DFT results

Ag2BaSbTe4 in No. 23
functional: r²SCAN+rVV10
average QTAIM charge of Ag: 0.13 e
average QTAIM charge of Ba: 1.43 e
average QTAIM charge of Sb: 0.56 e
average QTAIM charge of Te: -0.56 e

NpRb2Br4F2 in No. 12
functional: r²SCAN+U
average QTAIM charge of Rb: 0.88 e
average QTAIM charge of Np: 2.43 e
average QTAIM charge of Br: -0.69 e
average QTAIM charge of F: -0.72 e

Zn2Ba3Ge3 in No. 63
functional: r2SCAN meta-GGA
average QTAIM charge of Ba: 1.17 e
average QTAIM charge of Zn: -0.10 e
average QTAIM charge of Ge: -1.11 e

Ir3ScB2 in No. 191
functional: r2SCAN meta-GGA
average QTAIM charge of Sc: 1.59 e
average QTAIM charge of Ir: -0.61 e
average QTAIM charge of B: 0.12 e

Sn2Rh3La in No. 74
functional: r2SCAN meta-GGA
average QTAIM charge of La: 1.61 e
average QTAIM charge of Rh: -0.78 e
average QTAIM charge of Sn: 0.37 e

SrCuIn5 in P4/mmm
functional: r2SCAN meta-GGA
average QTAIM charge of Sr: 1.24 e
average QTAIM charge of Cu: -0.39 e
average QTAIM charge of In: -0.17 e

MgAu6Zn5 in Immm
functional: r2SCAN meta-GGA
average QTAIM charge of Mg: 1.64 e
average QTAIM charge of Au: -0.77 e
average QTAIM charge of Zn: 0.59 e

SnMgBa in No. 194
functional: r2SCAN meta-GGA
average QTAIM charge of Ba: 1.24 e
average QTAIM charge of Mg: 1.28 e
average QTAIM charge of Sn: -2.53 e

NbTiO4 in No. 109
functional: r²SCAN+U
average QTAIM charge of Ti: 2.12 e
average QTAIM charge of Nb: 2.89 e
average QTAIM charge of O: -1.25 e

In3AuLa6 in No. 58
functional: r2SCAN meta-GGA
average QTAIM charge of La: 1.15 e
average QTAIM charge of Au: -1.98 e
average QTAIM charge of In: -1.63 e

Cr2V2C3 in No. 12
functional: r2SCAN meta-GGA
average QTAIM charge of V: 1.45 e
average QTAIM charge of Cr: 1.02 e
average QTAIM charge of C: -1.65 e

LaSr3Si8 in No. 115
functional: r2SCAN meta-GGA
average QTAIM charge of Sr: 1.34 e
average QTAIM charge of La: 1.46 e
average QTAIM charge of Si: -0.68 e